Compound & Symmetry & System & Functional & Remark & Result \\
\hline
CoPtO2 & R-3m & - & DFT (r2SCAN) & not checked against measurements & product of bulk resistivity and electron mean free path for current along a, with constant mean free path 14.7 ×10⁻¹⁶ Ω m²; ρ₀λ product along c (constant mean free path approximation) 33800 ×10⁻¹⁶ Ω m²; ρλ averaged over directions at constant λ 22.1 ×10⁻¹⁶ Ω m² \\
Lu7Pd2Te2 & Imm2 & r2SCAN structure, axes a < c < b & DFT (r2SCAN) & - & product of bulk resistivity and electron mean free path for current along a, with constant mean free path 11.9 ×10⁻¹⁶ Ω m²; product of bulk resistivity and electron mean free path for current along b, with constant mean free path 138 ×10⁻¹⁶ Ω m²; ρ₀λ product along c (constant mean free path approximation) 78.9 ×10⁻¹⁶ Ω m²; resistivity times electron mean free path (same λ for all states, from the directional mean of the conductivity) 28.9 ×10⁻¹⁶ Ω m² \\